rev-vdW-DF2 on r²SCAN+rVV10 geometries run on isolated Re atom on a suspended pristine GaS monolayer (remark: not checked against measurements; may not be converged; a trap on the path costs more to leave; the highest hop lies on one face, not in the crossing) finished: energy barrier for passing through the monolayer from the landing site = 0.09 eV
HSE06+rVV10 on r²SCAN+rVV10 geometries run on lone Sn atom on a substrate-free h-BN monolayer having a single vacancy at an B site (remark: not checked against measurements; the path didn't fully converge; leaving the opening costs more) finished: energy barrier for passing through the monolayer from the landing site = 3.74 eV
r²SCAN+rVV10 on rev-vdW-DF2 geometries run on Cu single atom + V_S(top) + V_S(bottom), same column, in free-standing 1H-TaS2 monolayer (remark: not checked against measurements; noisy, as this method makes the sheet falsely magnetic) finished: energy barrier for passing through the monolayer from the landing site = 0.89 eV
RPBE on r²SCAN+rVV10 geometries run on single Bi adatom on freestanding 1H-MoS2 monolayer with a vertical O_S + O_S substitutional pair (remark: not checked against measurements; assumes that the spin changes freely) finished: energy barrier for passing through the monolayer from the landing site = 7.64 eV
RPBE on r²SCAN+rVV10 geometries run on Na single atom + V_Te(top) + V_Te(bottom), same column, in free-standing 1H-MoTe2 monolayer (remark: not checked against measurements) finished: energy barrier for passing through the monolayer from the landing site = 1.84 eV
HSE06+rVV10 on r²SCAN+rVV10 geometries run on Ti on free-standing pristine 1L h-BN under +4% biaxial strain (tensile) (remark: not checked against measurements; assumes that the spin changes freely) finished: energy barrier for passing through the monolayer from the landing site = 3.37 eV
RPBE on r²SCAN+rVV10 geometries run on single Al atom on free-standing graphene with an O-doped divacancy (4 rim C atoms replaced by O) (remark: not checked against measurements; a trap on the path costs more to leave) finished: energy barrier for passing through the monolayer from the landing site = 1.05 eV
RPBE on r²SCAN+rVV10 geometries run on one W atom on free-standing pristine monolayer 1T-PtSe2 (remark: not checked against measurements) finished: energy barrier for passing through the monolayer from the landing site = 0.74 eV, penetration barrier through the sheet from the most stable site = 1.01 eV
RPBE on r²SCAN+rVV10 geometries run on one Ru adatom on free-standing monolayer 1H-MoS2 with one Mo replaced by Re (remark: not checked against measurements) finished: energy barrier for passing through the monolayer from the landing site = 3.42 eV
rev-vdW-DF2 run on 1H-NbS2 monolayer, free-standing, with one top-side S point vacancy and one Sc atom (remark: not checked against measurements) finished: out-of-plane diffusion barrier across the sheet from the top side, from the landing site = 2.49 eV, through-layer migration barrier for an atom landing on the lower face, relative to its landing site = 2.49 eV
RPBE on r²SCAN+rVV10 geometries run on one Zr atom on free-standing monolayer 1H-MoS2 with a 21.8° tilt boundary of pentagons and heptagons, with S-S bonds (remark: not checked against measurements; a trap on the path costs more to leave; leaving the opening costs more; this method shows no barrier at that structure) finished: energy barrier for passing through the monolayer from the landing site = -0.01 eV
r²SCAN+rVV10 run on one Ti atom on free-standing monolayer 1H-WS2 with two neighbouring empty S columns (remark: not checked against measurements; assumes that the spin changes freely; leaving the opening costs more) finished: energy barrier for passing through the monolayer from the landing site = 2.84 eV
HSE06+rVV10 on r²SCAN+rVV10 geometries run on single Cs atom on free-standing graphene with a six-atom vacancy (one ring removed) whose 6 edge atoms are each terminated by one H (remark: not checked against measurements) finished: energy barrier for passing through the monolayer from the landing site = 3.50 eV
rev-vdW-DF2 run on Ta single atom on a free-standing 1H-TaS2 monolayer with a single O-for-S substitution in the top S layer (remark: not checked against measurements) finished: out-of-plane diffusion barrier across the sheet from the top side, from the landing site = 2.53 eV, through-layer migration barrier for an atom landing on the lower face, relative to its landing site = 2.69 eV
r²SCAN+rVV10 run on isolated Cu atom on a suspended pristine 1H-MoS2 monolayer (remark: not checked against measurements) finished: energy barrier for passing through the monolayer from the landing site = 4.06 eV
rev-vdW-DF2 on r²SCAN+rVV10 geometries run on one Bi atom on free-standing monolayer 1H-WSe2 with two Se vacancies, one in each face and as close as they can be (remark: not checked against measurements) finished: energy barrier for passing through the monolayer from the landing site = 3.05 eV